First-principles data

| Formula | System | Method | Remark | Result |
|---|---|---|---|---|
| amorphous InGaZnO4 (cooled at 270 K/ps) | In atom (bonded to 6 O at 2.11 to 2.35 Å), defect-free, quenched sample 7 | LAK on r2SCAN geometries | such values missed their lab check, which had only other elements; a learned potential made the glass | indium-115 quadrupolar coupling C_Q -179 MHz |
| amorphous phase of In-Ga-Zn-O with 4:2:3 cation stoichiometry | In atom (bonded to 6 O; 2.53 Å from the defect) at interstitial H (charge +1; as a hydroxyl; nearest metals Zn at 2.5 Å, Zn at 2.5 Å, In at 2.5 Å, Ga at 2.8 Å and Ga at 2.8 Å) | LAK on r2SCAN geometries | such values missed their lab check, which had only other elements; a learned potential made the glass | indium-115 quadrupolar coupling C_Q -367 MHz |
| amorphous oxide of In and Ga in the atomic ratio 1:1 | In atom (bonded to 6 O; to 5 O without the defect; 3.22 Å from the defect) at an O vacancy holding one H (charge +1; as H on metal; the missing O was bonded to 1 In and 2 Ga; nearest metals Ga at 1.7 Å, In at 2.2 Å, Ga at 2.8 Å, In at 3.4 Å and Ga at 3.6 Å) | LAK on r2SCAN geometries | such values missed their lab check, which had only other elements; a learned potential made the glass; includes a lasting rearrangement of the glass | indium-115 quadrupolar coupling C_Q 249 MHz |
| amorphous In-Zn oxide (In:Zn = 5:1) | In atom (bonded to 6 O; 2.65 Å from the defect) at interstitial H (charge +1; as a hydroxyl; nearest metals In at 2.6 Å, In at 2.7 Å, In at 2.7 Å, In at 2.8 Å and In at 3.0 Å) | r²SCAN | such values missed their lab check, which had only other elements; a learned potential made the glass | indium-115 quadrupolar coupling C_Q -86 MHz; quadrupolar asymmetry 0.69 |
| amorphous In-Ga oxide (In:Ga = 3:1) | In atom (bonded to 5 O and 1 H; to 6 O without the defect; 2.23 Å from the defect) at an O vacancy holding one H (charge +1; as H on metal; the missing O was bonded to 3 In and 1 Ga; nearest metals In at 2.0 Å, In at 2.2 Å, In at 2.3 Å, Ga at 2.9 Å and In at 3.7 Å) | HSE06 on r2SCAN geometries | such values missed their lab check, which had only other elements; a learned potential made the glass | indium-115 quadrupolar coupling C_Q -131 MHz |
| amorphous In-Zn oxide (In:Zn = 1:1) | In atom (bonded to 6 O at 2.06 to 2.34 Å), defect-free, quenched sample 3 | LAK on r2SCAN geometries | such values missed their lab check, which had only other elements; a learned potential made the glass | indium-115 quadrupolar coupling C_Q -268 MHz |
| amorphous phase of In-Ga-Zn-O with 10:1:1 cation stoichiometry | In atom (bonded to 6 O; 2.92 Å from the defect) at interstitial H (charge -1; as a hydroxyl; nearest metals In at 2.6 Å, In at 2.7 Å, In at 2.7 Å, In at 2.8 Å and In at 2.9 Å) | LAK on r2SCAN geometries | such values missed their lab check, which had only other elements; a learned potential made the glass; it may ionize in a larger cell; metals trap two of the electrons, and in HSE06 such forms are almost never as stable as charge +1 | indium-115 quadrupolar coupling C_Q 282 MHz |
| amorphous oxide of In and Zn in the atomic ratio 2:1 | In atom (bonded to 5 O; to 6 O without the defect; 3.78 Å from the defect) at an O vacancy holding one H (charge -1; as H on metal; the missing O was bonded to 3 In; nearest metals In at 2.0 Å, In at 2.0 Å, In at 2.2 Å, In at 3.3 Å and In at 3.8 Å) | LAK on r2SCAN geometries | such values missed their lab check, which had only other elements; a learned potential made the glass; the structure isn't a minimum in HSE06; it may ionize in a larger cell; metals trap two of the electrons, and in HSE06 such forms are almost never as stable as charge +1; includes a lasting rearrangement of the glass | indium-115 quadrupolar coupling C_Q -307 MHz |